Computed values

| crystal | space group | case | method | remark | result | lab value |
|---|---|---|---|---|---|---|
| CsAl₃Sb₂Te₂ | I-4m2 | (001)-oriented surface | HSE06, as a correction to r²SCAN+rVV10 | - | ionisation energy by HSE06 1.94 eV; electron affinity by HSE06 0.12 eV | - |
| Cs₂AsSe₂ | P2₁/c | - | r²SCAN+rVV10 | - | magnetic moment 0.00 μB/atom | - |
| Sc₃Si₂ | P4/mbm | - | DFT-r2SCAN | the magnetic order is undecided | largest atomic moment 0.14 μB; magnetisation 0.07 T; size of the spin polarisation at Fermi level 9 %; lead of parallel spins over the best other order 2 meV per magnetic atom | - |
| KInGe4Se6S4 | C2221 | - | r²SCAN+rVV10 | - | formation energy -0.53 eV/atom | - |
| γ-CuBr | F-43m | - | DFT-r2SCAN | - | density 5.28 g/cm³; cohesive energy 2.94 eV/atom | density = 5.1 g/cm³, cohesive energy = 132.8 kcal/mol |
| La3AsP2 | P-3m1 | - | r²SCAN+rVV10 | - | volume 28.3 Å³/atom | - |
| SnWO₄ | P2₁3 | - | DFT-r2SCAN | - | density 6.10 g/cm³; cohesive energy 5.76 eV/atom | - |
| Ag₃₁Au(SO₄)₈Te₈ | R3 | - | HSEsol | - | magnetic moment 0.00 μB/atom | - |